Computed values

[DFT (LDA)] (111) AlZr₃ surface (#221), slab thickness = 7.6 Å (remark: doubtful: it includes the strain energy of another functional's geometry): specific surface energy = 1.94 J/m^2
[DFT (LDA)] InGaNSb (R3m), (11-20) surface, 7.8 Å film: IP = 4.56 eV
[PBE+D3(BJ)] TiZrCl₈ (#3): G_VRH = 6.84 GPa, aggregate Young's modulus Y (VRH) = 17.35 GPa, frequency of the highest optical mode at Γ in the computed cell = 439.4 cm⁻¹, mixing energy relative to TiCl₄ and ZrCl₄ in the P2/c structure = 1.872 meV per atom
[DFT-HSE06] Al₄NPAs₂ (#8): computed largest Eg near the Fermi energy = 0.662 eV, computed gap between the highest occupied and lowest unoccupied levels = 0.662 eV
[MACE-MPA-0 (machine-learned potential)] CuAu-ordered GaInP₂, neutral gallium vacancy, 32-atom cell, μi = μi(pure element): formation enthalpy = 2.68 eV
[DFT-PBE] CdLi, (111) slab, ≈8 Å thick, Cd → In substitution at the outermost Cd sites: workfunction = 4.16 eV
[DFT-PBE] Hf4N3 (I4/mmm): density of states within about 0.2 eV of the Fermi energy = 0.448 states/eV per atom
[r²SCAN+rVV10] tetragonal iron telluride, freestanding sheet, 2-layer-thick film: net magnetization = 1.22 μB per atom
[DFT-HSE06] BiSbTe3, neutral Te vacancy (next to 2 Bi and 1 Sb) in a sheet, 20-atom cell (remark: doubtful): electron affinity = 4.29 eV
[PBE+D3(BJ)] AlGaIn₂O₆ (#146), silicon-for-aluminum substitution, site fraction 1/4: computed largest Eg near the Fermi energy = 1.953 eV, computed gap between the highest occupied and lowest unoccupied levels = 0.000 eV
[DFT-PBE] NiFe, (101) film, about 10 Å thick: computed bandgap = 0.00 eV
[rev-vdW-DF2] Ge₂SbGaTe₅ (#156), cadmium-for-gallium substitution, site fraction 1/4: density of states within about 0.4 eV of the Fermi energy = 0.343 states/eV per atom
[DFT-PBEsol] Ni3Cu3Al2 (P-4m2), neutral Al vacancy, 32-atom cell, from the pure elements: formation enthalpy = 3.04 eV
[r²SCAN+D3(BJ)] MoTaSe₄ (#187), tellurium-for-selenium substitution (next to 3 Ta), site fraction 1/16: lattice parameter along the a axis = 3.389 Å, c-axis length = 13.09 Å, average nearest-neighbor distance at the 3-coordinate dopant site = 2.761 Å, relative change in volume per atom = 1.813 %
[PBE+rVV10L] rock-salt hafnium nitride, neutral hafnium vacancy, simulation box of 32 atoms: density of states within about 0.4 eV of the Fermi energy = 0.292 states/eV per atom
[DFT-PBE] ZrSiN2O (Cc): ΔHf = -1.80 eV atom⁻¹